otherwise hydrogen-saturated 2×1 silicon (001) surface, band of the symmetric Si-H stretch of SiH3 bonded to Ge (mixed with the antisymmetric Si-H stretch of SiH3 bonded to Si; 2 modes per cell) at the reacting site after the step Si2H6(g) → SiH3* + SiH3* (at neighbouring atoms of two dimers in one row (bare Si and bare Ge)), 2.4 nm² per periodic cell by rev-vdW-DF2 (remark: the product may have lower forms) -> harmonic wavenumber (intensity-weighted mean) 2130 cm-1
the reaction Ru(EtCp)(dmpd)(g) + 19 O2(g) → Ru(s) + 14 CO2(g) + 10 H2O(g), dmpd: 2,4-dimethylpentadienyl by r2SCAN+rVV10//rev-vdW-DF2 (remark: this method missed its lab check, putting depositions too far uphill) -> electronic reaction energy -77.64 eV, reaction free energy with each gas at 1 bar (200 °C) -79.61 eV, reaction free energy with each gas at 1 bar (300 °C) -80.11 eV, reaction free energy with each gas at 1 bar (400 °C) -80.63 eV
one N atom replacing one O atom in amorphous In-Zn oxide (In:Zn atomic ratio 1:5), O site, d(O–Zn) = 1.96, 1.98, 2.00 Å and d(O–In) = 2.23 Å in the defect-free cell by HSE06 (relaxed in HSE06) (remark: a learned potential made the glass; not checked against measurements, and a related check on crystals missed; one site in one model) -> transition level below conduction band (+1/0) 0.93 eV, transition level below conduction band (0/-1) 0.59 eV, transition level above valence band (+1/-1) 1.23 eV, transition level above valence band (+1/0) 1.06 eV, transition level above valence band (0/-1) 1.40 eV
the gas-phase dissociation MeNO2 → NO2 + CH3, parent molecule: nitromethane by ωB97M-V//ωB97X-D3(BJ) (remark: not checked against measurements) -> bond dissociation energy at 0 K 2.58 eV
gas-phase dissociative electron attachment e⁻ + SiH3(OMe) → SiH2(OMe)⁻ + H by B2GP-PLYP-D3(BJ)//ωB97X-D3(BJ) (remark: not checked against measurements) -> thermochemical threshold energy at 0 K 2.67 eV
thermal MoSi₂ ALD on Si-terminated hexagonal MoSi₂(101̄1) using a MoF₅/SiH₃Cl pulse sequence, doses: 10 Pa for 2 s then 100 Pa for 10 s, with 5 s purges by a mean-field microkinetic model on optB88-vdW//rev-vdW-DF2 (worse than guessing on published processes) (remark: this model missed its lab check; some by-products' volatility is assumed; saturation is unsure, as dense layers rebuild the surface; no growth of MoSi2; that may be false, as this functional puts deposition too far uphill) -> net Mo growth per cycle (100 °C) 0.00 atoms/nm², net Si growth per cycle (100 °C) 0.00 atoms/nm²
isolated neutral S–Br atom pair, minimum-energy electronic state among those found by scalar-relativistic r2SCAN -> energy of the next electron configuration found above the lowest (0.2 Å apart) 0.98 eV, energy of the next electron configuration found above the lowest (0.3 Å apart) 0.21 eV, energy of the next electron configuration found above the lowest (0.4 Å apart) 0.21 eV, energy of the next electron configuration found above the lowest (0.45 Å apart) 0.30 eV, energy of the next electron configuration found above the lowest (0.5 Å apart) 0.08 eV, energy of the next electron configuration found above the lowest (0.6 Å apart) 0.10 eV
a-In–Ga–Zn–O with cation ratio In:Ga:Zn = 3:1:2, O atom (bonded to 2 In, 1 Ga and 1 Zn at 2.04 to 2.25 Å), no defects, quench #7 by HSE06 on r2SCAN geometries (remark: such values missed their lab check; a learned potential made the glass) -> quadrupole coupling C_Q of ¹⁷O 4.42 MHz
IrSn4 [Ccce], r2SCAN structure, axes c < a < b by DFT-PBEsol -> mean Fermi velocity 7.20 ×10⁵ m/s
tetragonal P4mm PbTiO₃(001) slab between two TiN(001) contacts held at the same potential, 16 cation planes thick, ending in TiO2 below and PbO above, rock-salt TiN strained to fit the film, abrupt single-domain model, polarized toward the top interface by PBEsol on r2SCAN+rVV10 geometries (remark: not checked against measurements; the electrode is strained by up to 8.1%; sensitive to the k-mesh; carriers spilled into the film in r2SCAN+rVV10, so barriers and fields reflect a pinned band edge, not the interface) -> out-of-plane electric field in the film (negative if it opposes the polarization) -0.6 MV/cm
fluorinated wurtzite ZnO(0001), with 5.6 bridging F per nm², surface O atom (bonded to 4 Zn; 2.0 Å below the surface's top heavy atom; one of 6 alike) by HSE06 ΔSCF on r2SCAN+rVV10 geometries (remark: its lab check passed, but had no case like this; the slab has an unscreened polarization field; the slab's own field lowers the top's lines by roughly 0.2 eV against the substrate's) -> core-level O 1s binding-energy shift (relative to the substrate's own line) -0.15 eV
ZnO (wurtzite), Mg content 50% of cation sites, (0001) film, biaxial strain ε = +1%, one quasi-random cation arrangement in a Zn₂₄Mg₂₄O₄₈ cell by DFT-PBEsol (remark: not checked against measurements) -> electromechanical coupling kt² 19.8 %
amorphous SiO2, reaction Si-O + H2 → Si-H + H-O of one molecule with one Si-O bond, at one 1.65 Å bond picked for a low transition state, with the attacked Si bonded to 4 O, and the leaving O to 2 Si at an angle of 157° to the bond by rev-vdW-DF2 on r2SCAN+rVV10 geometries (remark: not checked against measurements; a learned potential made the glass) -> energy of the molecule beside the bond before it reacts (relative to the free gas and the empty glass) 0.09 eV
polar orthorhombic (Pca21) HfO2, stress-free, uniform polarization reversal with the polar and spacer layers swapping roles by DFT (r2SCAN) (remark: not checked against measurements; another path to the same state is lower) -> switching barrier 65.5 meV per formula unit
fourth transition state in the aqueous oxidation of the Ga-P bond of GaCl2(H2O)-PH2 (a cluster model of GaP) by H2O2, 3 further explicit waters, etchant at 1 mol/L, multistep oxidation; at this point: Ga-P breaks by ωB97M-V/SMD//B3LYP-D4 -> Ga-P Wiberg bond order (bond to the leaving group) 0.18, intrinsic atomic orbital charge on the central Ga 1.01 e, intrinsic atomic orbital charge on the leaving P 0.60 e
an interstitial N2 molecule in amorphous In-Ga-Zn oxide (In:Ga:Zn = 2:1:3), at a site beside a void where it rests at charge 0 as an N2 molecule, with N bonded to no metal, and N bonded to Zn at 2.48 Å, Fermi level at the conduction band minimum, against N2 gas by DFT (r2SCAN) (remark: a learned potential made the glass; not checked against measurements; without dispersion; one site in one model) -> formation energy (charge 0) 1.80 eV
amorphous InGaZnO4 (cooled at 3 K/ps), O atom (bonded to 2 In and 1 Ga; 2.80 Å from the defect) at an O vacancy (charge +2; the missing O was bonded to 1 In, 1 Ga and 1 Zn; nearest metals Zn at 2.2 Å, Ga at 2.5 Å, In at 2.7 Å, Ga at 3.2 Å and In at 3.4 Å) by HSE06 on r2SCAN geometries (remark: such values missed their lab check; a learned potential made the glass) -> quadrupole coupling C_Q of ¹⁷O 4.41 MHz
freestanding (110)-oriented Hf₀.₅Zr₀.₅O₂ thin film 4 cation layers thick, cut from the ferroelectric orthorhombic Pca2_1 phase, adsorbate-free, polar along c, Hf and Zr ordered in alternate layers by r2SCAN on r2SCAN+rVV10 geometries (remark: not checked against measurements) -> surface energy (mean of both faces) 1.65 J/m2, energy relative to the bulk monoclinic (P21/c) phase 1000.2 meV per cation, energy of the crystal that it was cut from relative to the bulk monoclinic (P21/c) phase 55.3 meV per cation, magnitude of the difference between its faces' vacuum levels 0.00 eV
interstitial O at the asymmetric 48.9° Σ51 (1 4̄ 0)/(1̄0 2̄ 7) grain boundary in bcc Mo, position 10 in the MLIP stability order of 121 sites (most stable = 1), coverage of 0.81 solute atoms per nm² by DFT (r2SCAN) (remark: not checked against measurements; the solute changed the boundary's structure) -> segregation energy from its most stable site in bulk Mo (negative if bound) -2.36 eV
the gas-phase ion-pair formation e⁻ + IrCp(OH2) → IrCp⁻ + H2O⁺ + e⁻ by ωB97M-V//ωB97X-D3(BJ) (remark: not checked against measurements; a ground state's spin is unsure) -> thermochemical threshold energy at 0 K 12.30 eV
ion-pair channel e⁻ + CH₂(SiH₃)₂(g) → CH₂SiH₃⁺(g, rearranged) + SiH₃⁻(g) + e⁻, parent molecule: 1,3-disilapropane by CCSD(T)//ωB97X-D3(BJ) (remark: not checked against measurements) -> thermochemical threshold energy at 0 K 9.33 eV
zinc-blende gallium monophosphide [F4̄3m], Ru_Ga center, growth conditions chosen to minimise the dopant's formation energy, chemical potentials of -0.64 eV (Ru) and -0.34 eV (Ga) referenced to the elements by r2SCAN with HSE06 band edges (remark: the defect may not keep this charge in a larger cell; not checked against measurements) -> formation energy with Fermi level at valence band top (charge -3) 8.23 eV
atomic phosphorus adsorbed as a layer on Pt(111), slab cell with a surface area of 1.29 nm² by optB88-vdW//rev-vdW-DF2 -> mean formation energy per adsorbate (0.8 per nm², against PH3(g) and H2(g)) -2.27 eV, mean formation energy per adsorbate (2.3 per nm², against PH3(g) and H2(g)) -2.15 eV, mean formation energy per adsorbate (4.7 per nm², against PH3(g) and H2(g)) -2.03 eV, mean formation energy per adsorbate (5.4 per nm², against PH3(g) and H2(g)) -1.91 eV, mean formation energy per adsorbate (6.2 per nm², against PH3(g) and H2(g)) -1.78 eV, mean formation energy per adsorbate (7.0 per nm², against PH3(g) and H2(g)) -1.65 eV
a-Ga₂O₃, Ga atom (bonded to 4 O at 1.83 to 1.87 Å), no defects, quench #3 by LAK on r2SCAN geometries (remark: such values missed their lab check; a learned potential made the glass; the sign means little, as η is near 1) -> quadrupole coupling C_Q of ⁷¹Ga -12.4 MHz